DFT results

## ilmenite sodium bismuthate, gap: HSE06, wavelength: 589, thickness: 500
r2SCAN results
theoretical Kane energy E_P of the lowest direct interband transition: 0.00 eV